Simulation summary

Within DD-PBE0 on HSE06 geometries, Sn-site Mo in tetragonal rutile SnO2 (charge 0, spin 1, about C2h symmetry, nucleus: O with 2 Sn at 2.05 to 2.06 Å and 1 Mo at 2.06 Å, 2.06 Å from the atom with the most spin, mean of 2 alike) is found to have an a_iso(¹⁷O) of 1.10 MHz, an anisotropic ¹⁷O hyperfine coupling constant b (A∥ = a + 2b) of -2.46 MHz, an oxygen-17 quadrupole coupling constant (QCC) of 5.65 MHz and an atomic spin population (Voronoi partitioning) of 0.065 electrons.
an added Sn atom in a-Zr2Al2O7 (q = +3, midgap Fermi level, mean over the most stable site in each supercell) was studied in HSE06 on r²SCAN geometries (remark: not checked against measurements; a learned potential made the glass), where its solution energy with a gas-phase Sn atom as reference equals -1.38 eV.
A freestanding 1.26-nm-thick (100)-oriented thin film of Cu-Al compound Cu3Al (Pmmn) (6-layer slab, cell setting with a shorter than b) was studied in PBEsol on rescaled r²SCAN geometries, where its g(EF), electronic density of states per atom at the Fermi level equals 0.364 states/(eV atom).
The reaction C=C + NH3 → C(NH2)-CH of one molecule with one C=C bond in a-C:H with 36 at.% H (modeled as C96H54) (average of 3 typical bonds) was studied in r²SCAN on r²SCAN+rVV10 geometries (remark: barely checked against measurements; the glass is a bond-switching model; probably about 0.2 eV too low, to judge by coupled cluster on molecules), where its saddle-point energy (isolated molecule + pristine glass taken as zero) equals 3.52 eV and its Ea (from the molecule's lowest state next to the bond) equals 3.36 eV.